Crystal  Space group  Case  Method  Remark  ²⁹Si a_iso [MHz]  Anisotropic part b of the silicon-29 hyperfine interaction (where A∥ = a + 2b) [MHz]
4H-SiC  P6_3mc  O in an interstitial position adjacent to Cl incorporated on the C sublattice, 4H polytype, charge 0, spin 1/2, on the quasi-cubic site of C, about Cs symmetry, nucleus: Si with 3 C at 1.85 Å, 1 Cl at 2.21 Å and 2 Si at 2.59 Å, with the most spin  PBEsol on HSE06 geometries  the isotropic part lacks core polarization  -147  -38.3
diamond cubic Si  -  B in an interstitial position, charge 0, spin 1/2, about Cs symmetry, nucleus: Si with 1 B at 1.98 Å and 3 Si at 2.36 to 2.52 Å, part of the defect, 1.98 Å from the atom with the most spin  PBEsol on HSE06 geometries  this charge is never the stable one; the isotropic part lacks core polarization  -22.3  -7.64
beta-Si3N4  P6_3/m  O incorporated on the N sublattice adjacent to B incorporated on the Si sublattice, charge -1, spin 1/2, on the N site with 3 Si at a mean 1.74 Å, about C1 symmetry, nucleus: Si with 4 N at 1.71 to 1.74 Å, 4.56 Å from the atom with the most spin  HSE06  this charge is never the stable one; the isotropic part lacks core polarization  -44.2  -2.30
low quartz (SiO2)  -  S incorporated on the O sublattice, charge +1, spin 1/2, about C1 symmetry, nucleus: Si with 3 O at 1.58 to 1.59 Å and 1 S at 2.17 Å, 2.17 Å from the atom with the most spin, mean of 2 alike  r²SCAN on HSE06 geometries  the isotropic part lacks core polarization  21.3  0.61
zinc blende Si0.5Ge0.5  F-43m  Si vacancy adjacent to C incorporated on the Si sublattice, an ordered alloy, charge -1, spin 1/2, about Cs symmetry, nucleus: Si with 4 Ge at 2.39 to 2.45 Å, 2.42 Å from the atom with the most spin, mean of 2 alike  DD-PBE0 on HSE06 geometries  the ground state is unsure; may be spin-contaminated; the isotropic part lacks core polarization  -11.1  -2.50
N2 O1 Si2  Cmc2_1  Si vacancy adjacent to F incorporated on the O sublattice, charge -1, spin 1, about C1 symmetry, nucleus: Si with 1 O at 1.62 Å and 3 N at 1.68 to 1.74 Å, 1.68 Å from the atom with the most spin  HSE06  the isotropic part lacks core polarization  15.5  -1.35